Simulation summary

Within PBEsol, C on O's site next to a vacancy of O in MgO [Fm-3m] (in the lowest form on its migration path) (remark: a rival form or path lies close; not checked against measurements) is found to have a trace of the relaxation volume tensor for q = -2, E_F at the VBM of 17.4 Å3 and a defect relaxation volume in charge state -2 at E_F = E_CBM of -2.1 Å3.

An interstitial carbon atom (C_i) in platinum dialuminide [Fm-3m] (ground-state site, C displaces host Pt from its site, 5-fold Al coordination, ejected Pt off the lattice) was studied in r2SCAN (remark: rough, from a coarse k-mesh), where its relaxation volume ΔV_rel equals -3.7 Å3.

Within PBEsol, an interstitial zinc atom (Zn_i) in θ-alumina [C2/m] (minimum-energy geometry along the jump path) (remark: a rival form or path lies close; not checked against measurements) is found to have a relaxation volume in charge state 0 of 17.8 Å3.

Within r2SCAN, an oxygen vacancy adjacent to an aluminum dopant on a scandium site (VO–AlSc) in cubic scandium oxide [Ia-3] (most stable geometry for each charge state) (remark: not checked against measurements) is found to have a relaxation volume in charge state 0 of -7.5 Å3, a lowest (most negative or least positive) strain derivative of the formation energy among defect orientations, (001) biaxial tension, q = 0 of 79 meV/%, a largest (most positive or least negative) strain derivative of the formation energy among defect orientations, (001) biaxial tension, q = 0 of 112 meV/%, a strain derivative of the defect formation energy for uniaxial stress along [110] (tensile strain positive), charge state 0, minimum over defect orientations of 26 meV/% and a strain derivative of the defect formation energy for uniaxial stress along [110] (tensile strain positive), charge state 0, maximum over defect orientations of 55 meV/%.

Within r2SCAN, interstitial nitrogen (N_i) diffusion in rhenium [P63/mmc] (highest-energy TS for 3D migration, N neighbors: 4 Re) (remark: rough, from a coarse k-mesh) is found to have a relaxation volume ΔV_rel of 9.1 Å3.

An oxygen vacancy adjacent to a carbon dopant on a nitrogen site (VO–CN) in disilicon dinitride oxide [Cmc21] (most stable geometry for each charge state) was studied in HSE06 (remark: not checked against measurements), where its relaxation volume in charge state 0 equals -3.8 Å3.

Within r2SCAN, Mg on Si's site next to P on C's site in 4H-SiC [P63mc] (in its lowest form at each charge) (remark: the spin is unsure; not checked against measurements) is found to have a trace of the relaxation volume tensor for q = +1, E_F at the VBM of 17.5 Å3, a defect relaxation volume in charge state +1 at E_F = E_CBM of 17.9 Å3, a biaxial strain coefficient of the formation energy ((001) plane, tensile strain positive) in charge state +1, Fermi energy at the valence-band maximum of -534 meV/%, a lowest slope of formation energy vs. tensile strain among defect orientations, uniaxial stress along [100], charge +1, Fermi level at the valence band maximum of -213 meV/% and a maximum strain derivative of the defect formation energy over orientations, uniaxial tension along [100], charge state +1, Fermi level at the VBM of -213 meV/%.

Within HSE06, a sulfur dopant on an oxygen site adjacent to an aluminum dopant on a hafnium site (SO–AlHf) in monoclinic hafnium oxide [P21/c] (most stable geometry for each charge state) (remark: not checked against measurements) is found to have a trace of the relaxation volume tensor for q = -1, E_F at the VBM of 10.3 Å3, a defect relaxation volume in charge state -1 at E_F = E_CBM of 10.3 Å3, a biaxial strain coefficient of the formation energy ((001) plane, tensile strain positive) in charge state -1, Fermi energy at the valence-band maximum of -68 meV/% and a formation energy change per unit tensile strain under [100] uniaxial stress, q = -1, E_F at the valence band maximum of -71 meV/%.

A fluorine vacancy adjacent to a fluorine vacancy (VF–VF) in fluorite calcium fluoride (most stable geometry for each charge state) was studied in DD-r2SCAN (remark: not checked against measurements), where its trace of the relaxation volume tensor for q = -1, E_F at the VBM equals 9.3 Å3 and its defect relaxation volume in charge state -1 at E_F = E_CBM equals -2.1 Å3.

A phosphorus vacancy adjacent to a tin dopant on an indium site (VP–SnIn) in indium phosphide (most stable geometry for each charge state) was studied in r2SCAN, where its relaxation volume in charge state 0 equals -14.1 Å3, its lowest (most negative or least positive) strain derivative of the formation energy among defect orientations, (001) biaxial tension, q = 0 equals 11 meV/%, its largest (most positive or least negative) strain derivative of the formation energy among defect orientations, (001) biaxial tension, q = 0 equals 141 meV/%, its strain derivative of the defect formation energy for uniaxial stress along [110] (tensile strain positive), charge state 0, minimum over defect orientations equals -21 meV/% and its strain derivative of the defect formation energy for uniaxial stress along [110] (tensile strain positive), charge state 0, maximum over defect orientations equals 120 meV/%.

Within r2SCAN, O bound to the C vacancy in zirconium carbide [Fm-3m] (O coordinated by 6 Zr) (remark: rough, from a coarse k-mesh) is found to have a relaxation volume ΔV_rel of -1.5 Å3.

Hf on Y's site next to N on O's site in cubic Y2O3 [Ia-3] (in its lowest form at each charge) was studied in HSE06 (remark: not checked against measurements), where its trace of the relaxation volume tensor for q = -1, E_F at the VBM equals -2.0 Å3 and its defect relaxation volume in charge state -1 at E_F = E_CBM equals -6.7 Å3.

An interstitial helium atom (He_i) in tantalum [P42/mnm] (He at its preferred site, with 4 Ta in its coordination shell) was studied in r2SCAN (remark: rough, from a coarse k-mesh), where its relaxation volume ΔV_rel equals 5.4 Å3.

An interstitial hydrogen atom adjacent to a boron dopant on a beryllium site (H_i–B_Be) in wurtzite beryllium oxide (most stable geometry for each charge state) was studied in DD-r2SCAN (remark: not checked against measurements), where its relaxation volume in charge state 0 equals 4.1 Å3, its slope of the defect formation energy versus biaxial strain in the (001) plane (tensile positive) for charge state 0 equals -112 meV/%, its strain derivative of the defect formation energy for uniaxial stress along [100] (tensile strain positive), charge state 0, minimum over defect orientations equals -66 meV/% and its strain derivative of the defect formation energy for uniaxial stress along [100] (tensile strain positive), charge state 0, maximum over defect orientations equals 6 meV/%.

Na on Cu's site next to Zn on Cu's site in Cu2O [Pn-3m] (in its lowest form at each charge) was studied in HSE06 (remark: not checked against measurements), where its trace of the relaxation volume tensor for q = -1, E_F at the VBM equals 7.9 Å3, its defect relaxation volume in charge state -1 at E_F = E_CBM equals 4.1 Å3, its min. slope of formation energy vs. (001) biaxial tensile strain across orientational variants of the defect, q = -1, E_F = VBM equals -23 meV/%, its (dE_f/dε_∥)_max over orientations, (001) biaxial strain, tension positive, q = -1, E_F = E_VBM equals -13 meV/%, its lowest slope of formation energy vs. tensile strain among defect orientations, uniaxial stress along [110], charge -1, Fermi level at the valence band maximum equals -19 meV/% and its maximum strain derivative of the defect formation energy over orientations, uniaxial tension along [110], charge state -1, Fermi level at the VBM equals 3 meV/%.

H bound to the N vacancy in Ta4N5 [I4/m] (energetically preferred N site, 5 Ta in the coordination shell of H) was studied in r2SCAN (remark: rough, from a coarse k-mesh), where its relaxation volume ΔV_rel equals 0.2 Å3.

A titanium dopant on a hafnium site adjacent to a lanthanum dopant on a zirconium site (TiHf–LaZr) in ordered Hf0.5Zr0.5O2 [Pc] (ordered alloy, lowest-energy configuration for each charge state) was studied in DD-r2SCAN (remark: the pair may not be bound; not checked against measurements), where its trace of the relaxation volume tensor for q = -3, E_F at the VBM equals 17.7 Å3 and its defect relaxation volume in charge state -3 at E_F = E_CBM equals 11.2 Å3.

Ca on Al's site next to Ge on Al's site in wurtzite AlN [P63mc] (in its lowest form at each charge) was studied in r2SCAN (remark: the pair may not be bound; not checked against measurements), where its trace of the relaxation volume tensor for q = -2, E_F at the VBM equals 22.0 Å3, its defect relaxation volume in charge state -2 at E_F = E_CBM equals 8.5 Å3, its biaxial strain coefficient of the formation energy ((001) plane, tensile strain positive) in charge state -2, Fermi energy at the valence-band maximum equals -546 meV/%, its lowest slope of formation energy vs. tensile strain among defect orientations, uniaxial stress along [100], charge -2, Fermi level at the valence band maximum equals -206 meV/% and its maximum strain derivative of the defect formation energy over orientations, uniaxial tension along [100], charge state -2, Fermi level at the VBM equals -188 meV/%.

Off-center Cl on the Al site in ReAl6 [Cmcm] (Wyckoff position 8e (Al)) was studied in r2SCAN, where its Ω_rel (supercell size: 224 sites) equals 10.4 Å3, its distance from the point-defect atom to the closest aluminum atom equals 2.26 Å and its Cl defect-atom offset from the site center, Δr equals 0.95 Å.

An iron dopant on a gallium site (FeGa) in gallium arsenide (most stable geometry for each charge state) was studied in DD-r2SCAN, where its trace of the relaxation volume tensor for q = -1, E_F at the VBM equals 0.0 Å3, its defect relaxation volume in charge state -1 at E_F = E_CBM equals -18.1 Å3, its biaxial strain coefficient of the formation energy ((001) plane, tensile strain positive) in charge state -1, Fermi energy at the valence-band maximum equals 0 meV/% and its formation energy change per unit tensile strain under [110] uniaxial stress, q = -1, E_F at the valence band maximum equals 0 meV/%.

Within HSE06, an interstitial phosphorus atom (P_i) in zincblende boron nitride (minimum-energy geometry along the jump path) (remark: a rival form or path lies close; not checked against measurements) is found to have a trace of the relaxation volume tensor for q = +1, E_F at the VBM of 16.4 Å3 and a defect relaxation volume in charge state +1 at E_F = E_CBM of 17.0 Å3.

Within HSE06, Cu on Zn's site next to N on O's site in wurtzite ZnO [P63mc] (in its lowest form at each charge) (remark: not checked against measurements) is found to have a relaxation volume in charge state 0 of 0.2 Å3, a slope of the defect formation energy versus biaxial strain in the (001) plane (tensile positive) for charge state 0 of -10 meV/%, a strain derivative of the defect formation energy for uniaxial stress along [100] (tensile strain positive), charge state 0, minimum over defect orientations of -26 meV/% and a strain derivative of the defect formation energy for uniaxial stress along [100] (tensile strain positive), charge state 0, maximum over defect orientations of 9 meV/%.

Within DD-r2SCAN, a gallium vacancy adjacent to a cadmium dopant on a gallium site (VGa–CdGa) in gallium phosphide (most stable geometry for each charge state) (remark: the pair may not be bound; not checked against measurements) is found to have a trace of the relaxation volume tensor for q = -3, E_F at the VBM of -3.2 Å3, a defect relaxation volume in charge state -3 at E_F = E_CBM of 5.4 Å3, a min. slope of formation energy vs. (001) biaxial tensile strain across orientational variants of the defect, q = -3, E_F = VBM of -9 meV/%, a (dE_f/dε_∥)_max over orientations, (001) biaxial strain, tension positive, q = -3, E_F = E_VBM of 79 meV/%, a lowest slope of formation energy vs. tensile strain among defect orientations, uniaxial stress along [110], charge -3, Fermi level at the valence band maximum of -14 meV/% and a maximum strain derivative of the defect formation energy over orientations, uniaxial tension along [110], charge state -3, Fermi level at the VBM of 92 meV/%.

Within r2SCAN, a tantalum dopant on a zirconium site adjacent to a chlorine dopant on an oxygen site (TaZr–ClO) in m-zirconia (most stable geometry for each charge state) (remark: not checked against measurements) is found to have a trace of the relaxation volume tensor for q = +1, E_F at the VBM of -0.3 Å3 and a defect relaxation volume in charge state +1 at E_F = E_CBM of -0.2 Å3.